DFT results

## unsupported 6-cation-layer HfO$_{2}$ (110) slab cleaved from the tetragonal P42/nmc phase, indices for (a, b, c) = (3.6, 3.6, 5.2) Å, 2 HCl(ads) per 26 Å² on each side
r2SCAN+rVV10 results
remark: not checked against measurements; it may have no barrier to the lower form; only metastable
γ$_{surf}$ (mean of both faces, relative to the crystal and free HCl at 0 K): 0.04 J m⁻²
formation energy relative to monoclinic P21/c bulk and gas-phase HCl at 0 K: 137.2 meV per cation
energy relative to the most stable structure found for this film: 119 meV per cation

## polar o-phase (Pca21) Hf$_{0.5}$Zr$_{0.5}$O$_{2}$ (111) film with 4 layers of metal ions and vacuum on both sides, c-axis polarization, plane-by-plane Hf/Zr alternation, 1 extra F⁻ on the + surface and as many F in place of O on the − surface per 45 Å² cell
LDA on r2SCAN+rVV10 geometries results
remark: not checked against measurements
γ$_{surf}$ (mean of both faces, relative to the crystal and free HF and H2O at 0 K): 1.00 J m⁻²
energy with respect to the bulk monoclinic (P21/c) phase and isolated HF and H$_{2}$O molecules at 0 K: 396.2 meV per cation
parent bulk phase energy with the monoclinic (P21/c) bulk set to zero: 43.3 meV per cation
ΔE$_{rxn}$ per surface charge pair for bare slab + HF → modified slab + H$_{2}$O: -3.208 eV
vacuum level difference between the polar faces (positive minus negative): 0.33 eV

## unsupported 8-cation-layer ZrO$_{2}$ (112) slab cleaved from the tetragonal P42/nmc phase, indexed with a = 3.6 Å, b = 3.6 Å, c = 5.2 Å, 1 × (O → 2 Cl) per 37 Å² surface cell on each side
LDA on r2SCAN+rVV10 geometries results
remark: not checked against measurements; it may have no barrier to the lower form; only metastable
γ$_{surf}$ (mean of both faces, relative to the crystal and free HCl and H2O at 0 K): 0.63 J m⁻²
energy with respect to the bulk monoclinic (P21/c) phase and isolated HCl and H$_{2}$O molecules at 0 K: 236.8 meV per cation
reaction energy relative to the bare film per O replaced by 2 Cl, consuming HCl and releasing H$_{2}$O (negative if favorable): -2.692 eV
absolute value of the vacuum-level discontinuity across the film: 0.00 eV